According to DFT (r2SCAN), P substituting for Si in Ge5Si (space group C2/m) (1 in 6) has an a-axis lattice constant of 13.22 Å, a length of lattice vector b of 3.992 Å, a c of 11.28 Å, a ⟨dNN⟩ (dopant site, 4-fold coordination) of 2.430 Å and an atomic volume change ΔΩ/Ω0 of 0.723 %.